Computed values

| crystal | space group | theory | atomic volume [Å3/atom] |
|---|---|---|---|
| Cd$_3$HgSeS$_3$ | Ima2, no. 46 | r²SCAN | 26 |